[DFT-PBEsol] KNaTaNbO6 (F-43m) (remark: doubtful: the cell and its end members may not have kept one structure): formation energy referenced to the Fm3̄m phases of K₂TaNbO₆ and Na₂TaNbO₆ = 1.839 meV/atom